LAK on r²SCAN geometries run on indium zinc oxide (amorphous, 1 In per 2 Zn), O atom (bonded to 2 In and 2 Zn; 2.89 Å from the defect) at an O vacancy (charge +2; the missing O was bonded to 4 Zn; nearest metals Zn at 2.0 Å, Zn at 2.1 Å, Zn at 2.3 Å, Zn at 2.5 Å and Zn at 3.5 Å) (remark: such values missed their lab check; a learned potential made the glass; includes a lasting rearrangement of the glass) finished: ¹⁷O C_Q = -2.01 MHz
r²SCAN with semicore states run on indium zinc oxide (amorphous, 5 In per 1 Zn), O atom (bonded to 3 In and 1 Zn at 2.11 to 2.19 Å), defect-free quenched configuration #3 (remark: such values missed their lab check; a learned potential made the glass) finished: ¹⁷O C_Q = -1.11 MHz